KCu2O2 (space group Cmcm) / r2SCAN+U / V/N: 14.2 Å³/atom
HfZrTi2Mn8 (space group P3m1) / r²SCAN / V/N: 15.3 Å³/atom
ZnFeO2 (space group Pca21) / r2SCAN+U / largest site-resolved magnetic moment: 3.28 μ_B / magnetization: 0.00 T / FM stabilisation energy against the most favourable competing order: -46 meV per magnetic atom
Co10AlB3 (space group Fm-3m) / r²SCAN / total magnetic moment per atom: 0.90 μ_B/atom
Cu3(PO4)2 (space group P21/c) / a test of r2SCAN's magnetic order (no splitting calculated) / average altermagnetic spin splitting (HSE06): 0.000 eV
MnZr3N5 (space group C2/m) / r²SCAN / E_form: -1.47 eV per atom
ZrSn2O6 (space group Pbcn) / r²SCAN / V/N: 12.1 Å³/atom
LaNbO (space group P21/m) / r²SCAN / E_form: -1.96 eV per atom
Ca2VMoN4 (10-10) surface (space group P63/mmc) / r²SCAN / E_vac − E_F: 2.67 eV
LuNbO3 (space group Pbcm) / r²SCAN / V/N: 12.2 Å³/atom
NiPtF6 (space group Fm-3m) / HSE06 / computed direct gap E_g^dir: 3.73 eV
CoRhBi2 (space group Pmm2) / r2SCAN+rVV10 / shear elastic modulus: 17 GPa / modulus of elasticity: 46 GPa
SrNi2B2 (space group Cmcm) / r²SCAN / V/N: 15.0 Å³/atom
Fe3IrCd (space group Pmma) / r²SCAN / E_form: -0.10 eV per atom
YHfGe2N5 (space group P21/m) / r²SCAN / V/N: 12.0 Å³/atom
Co3Ni (space group Pm-3m) / PBEsol+DMFT at 600 K with a fixed double counting, paramagnetic / E_g (DMFT, paramagnetic): 0.0 eV / effective mass enhancement from dynamical mean-field theory: 2.34 / Sommerfeld constant per formula unit calculated within DMFT: 72.9 mJ/(mol K²) / maximum DMFT instantaneous local moment √⟨m_z²⟩: 1.64 μ_B / DMFT long-time local moment along one axis in the paramagnetic state, maximum over sites: 0.88 μ_B
CaIn2O2 (space group P-3m1) / r²SCAN / computed energy band gap: 0.84 eV
Zn3Fe2SiS8 (112) surface (space group P-4) / r²SCAN (remark: may be polar) / surface formation energy: 0.64 J/m²
scandium orthoaluminate (space group Cmcm) / AFQMC on cohesion (against r2SCAN) / ΔE_coh (AFQMC − DFT): -0.05 eV per atom
Cu5(BO3)Se (space group R32) / r2SCAN+rVV10 / crystal density: 6.17 g/cc / ΔE vs. competing phases: 271 meV/atom / cohesive energy per atom: 4.50 eV per atom / total density of states (TDOS) at E_F: 0.49 per eV per atom
Zn3Sn3P4 (space group P1) / r2SCAN+rVV10 / crystal density: 4.80 g/cc / ΔE vs. competing phases: 20 meV/atom / cohesive energy per atom: 3.17 eV per atom
SrCuGaN2 (space group P3m1) / r²SCAN / bulk modulus B: 120 GPa
Tl2PoTe3 (space group R-3m) / r²SCAN / bulk modulus B: 19 GPa
FeTiN (space group P4/nmm) / r²SCAN / largest site-resolved magnetic moment: 2.67 μ_B / magnetization: 0.00 T / absolute value of the spin polarization at E_F: 0.00 % / FM stabilisation energy against the most favourable competing order: -25 meV per magnetic atom